crystal; space group; case; theory; ionisation energy [eV]
SnGeO4 (0 0 1) surface; P21/c; 9.8 Å thin film; PBE+D3(BJ); 7.50